DFT results

| formula | space group | system | functional | static dielectric constant |
|---|---|---|---|---|
| TlSbF₆ | No. 12 | +1% biaxial strain parallel to (001) | GGA-PBEsol | 7 |